- amorphous Si3N4 with surface densities of 4.3 NH2 and 4.3 NH per nm², tetrakis(dimethylamido)hafnium adsorbed on a full inhibitor layer of dichlorodimethylsilane (bound by SiMe2Cl2 + H* → SiC2H6Cl* + HCl; 2.6 per nm²), 1.16 nm² cell: r2SCAN+rVV10 (remark: not checked against measurements; one patch of a glass that a learned potential made; the slab has a lower form) non-dissociative adsorption energy (negative if bound) -0.77 eV
- AlMe2Cl adsorbed on bare bixbyite In2O3(111), coverage 0.56 per nm², intact: RPA+rSE@PBEsol//r2SCAN+rVV10 (remark: not checked against measurements; counts from the monomer, though the vapour can be largely dimers) adsorption energy, defined as E(adsorbate/surface) − E(surface) − E(free adsorbate) -2.85 eV
- reaction Ti(N(CH3)2)2* + H* → Ti(N(CH3)2)* + HN(CH3)2* on Al-terminated Al3Ti(110): harmonic transition-state theory on RPBE//rev-vdW-DF2 (remark: the saddle is only one stage's, and another may be higher; DFT didn't follow the whole path) base-10 logarithm of the per-site forward rate constant in s⁻¹ at 200 °C and unit coverages 0.9, base-10 logarithm of the per-site forward rate constant in s⁻¹ at 300 °C and unit coverages 3.2, base-10 logarithm of the per-site forward rate constant in s⁻¹ at 400 °C and unit coverages 4.8
- alpha-cristobalite SiO2 (101) surface, single silanol coverage 4.9 /nm², reaction O-SiH(NMe2)2* + H → O-Si(NMe2)2* + H2 (hydrogen abstraction by a radical; following O-H* + SiH(NMe2)3 → O-SiH(NMe2)2* + HNMe2; the grafted Si is bonded to one O of the surface), 1.63 nm² cell: ωB97M-V//r2SCAN+rVV10 with a CCSD(T) cluster correction (remark: not checked against measurements) pre-reaction adsorption energy, negative when bound 0.13 eV, reaction energy after desorption of the gaseous product, relative to the separated reactants -0.37 eV, ΔE_rxn from the separated reactants to the adsorbed products, prior to desorption -0.42 eV, E_des of the gaseous product 0.04 eV
- InGaZnO4 (space group P2/m), vacancy of Zn next to interstitial H, with its cations ordered, in its lowest form at each charge: DD-r2SCAN (remark: not checked against measurements) min eig(Pij), elastic dipole tensor, q = -1, EF − E_VBM = 0 (positive for expansion) -8.5 eV, middle principal elastic dipole moment at charge -1, Fermi level at VBM (sign convention: positive expands the crystal) 0.2 eV, elastic dipole tensor, max. principal value (q = -1, EF at VBM, > 0 for expansion) 1.3 eV
- NH2 elimination from gaseous TaCl4(NH2)⁺ yielding TaCl4⁺: ωB97M-V//ωB97X-D3(BJ) (remark: not checked against measurements) ΔE of dissociation at 0 K 1.31 eV
- gaseous WFCl3, name: trichlorofluorotungsten: ωB97M-V without VV10//ωB97X-D3(BJ) (remark: not checked against measurements) static isotropic electronic polarizability α_iso 12.7 Å^3
- clean Co(0001), ordered monolayer of the thiol C4H10S (R-SH → RS* + ½ H2, R = butyl): r2SCAN+rVV10 on rev-vdW-DF2 geometries (remark: not checked against measurements; a small difference, which magnifies errors) energy change per molecule added on taking the packing density from 3.81 to 4.76 per nm² (negative if energy is released) -1.8 eV, energy change per molecule added on taking the packing density from 4.76 to 5.44 per nm² (negative if energy is released) -2.4 eV
- gas-phase reaction RuH2(PF3)4 → RuH(PF3)4 + H: ωB97M-V//PBE0-D3(BJ) (remark: not checked against measurements) enthalpy of bond dissociation at 298 K 322.1 kJ mol⁻¹, ΔG (298 K, 1 bar) 289 kJ mol⁻¹, ΔG (500 K, 1 bar) 266 kJ mol⁻¹, ΔG (700 K, 1 bar) 243 kJ mol⁻¹
- gas-phase formation of MoO2ClI and HI from MoO2I2 and HCl by protonolysis: PBE0-D3(BJ)//ωB97X-D3(BJ) (remark: the same calculation in ωB97M-V missed its lab check on transition metals' reaction enthalpies) ΔH of reaction at 298 K 3.7 kJ mol⁻¹
- a 3-layer stack of MoS2 in AbA BcB CaC stacking, sites lettered from the bottom, anions in capitals: r2SCAN+rVV10 (remark: not checked against measurements) Γ-point valence band edge referenced to the upper vacuum level -5.638 eV, layer 1 contribution to the VBM (layers counted from the bottom) 16 %, layer 2 contribution to the VBM (layers counted from the bottom) 57 %, layer 3 contribution to the VBM (layers counted from the bottom) 27 %, vacuum-aligned CBM at K (top-side vacuum reference) -4.493 eV, layer-projected weight of the conduction band minimum (CBM) on layer 1 from the bottom 100 %
- antipolar Pbca HfO2 (100) slab in vacuum (6 cation layers), indexed on a 10.0 × 5.2 × 5.0 Å cell, with 1 NH3 taken up on each face per 26 Å² cell: LDA on r2SCAN+rVV10 geometries (remark: not checked against measurements; sensitive to the arrangement of H) unsigned vacuum potential jump ΔV_vac between opposite faces 0.01 eV
- cyclo[CH2CH2CH2CH2CH2CH2] adsorbate on C54-structured TiSi2(111) with Si termination: r2SCAN+rVV10//rev-vdW-DF2 (remark: the same calculation in rev-vdW-DF2 missed its lab check) energy of adsorption (negative = exothermic) -0.43 eV, ΔEf [CH4(g)/H2(g) reference] 3.92 eV
- Si0.5Ge0.5(100) with Si–OH and Ge–H on every dimer, alternating sides along the dimer row, O atom (bonded to 2 Si of the surface; one of 3 alike) of reacted O3 (split into 3 × O (on Si)), coverage 0.82 per nm²: r2SCAN+rVV10 (remark: one random arrangement of the alloy; other products may be lower) shortest adsorbate–surface O–Si distance 1.62 angstrom, d_max(O–Si_surf) 1.63 angstrom, height relative to the topmost heavy atom of the surface before adsorption -3.1 angstrom
- a-InGaZnO (In:Ga:Zn = 2:2:1), O atom (bonded to 3 In and 1 Ga; 2.94 Å from the defect) at interstitial H (charge -1; as a hydroxyl; nearest metals In at 2.6 Å, In at 2.8 Å, In at 2.9 Å, Ga at 3.0 Å and In at 3.1 Å): HSE06 on r2SCAN geometries (remark: such values missed their lab check; a learned potential made the glass; the structure isn't a minimum in HSE06; metals trap two of the electrons, and in HSE06 such forms are almost never as stable as charge +1; includes a lasting rearrangement of the glass) ¹⁷O quadrupole coupling constant (C_Q) 1.66 MHz
- Mg/Zr co-doped rocksalt AlN with 4.17% Mg and 4.17% Zr on the cation sites, stress-free, one quasi-random Al44Mg2Zr2N48 cell: r2SCAN+rVV10 volume per cation 16.99 Å^3